DFT results

Calculations on CuSnBi in F-43m, cubic (under 4.5 GPa) with LDA yield a lowest optical phonon frequency at Γ (imaginary shown as negative) of 100.5 cm-1.